| formula | symmetry | method | remark | energy relative to the composition-weighted average of Ta5Ir and Ta5Ni in their C2/m forms [meV atom⁻¹] |
|---|---|---|---|---|
| Ta10NiIr | P-1, No. 2 | r²SCAN | doubtful: the cell and its end members may not have kept one structure | -2.692 |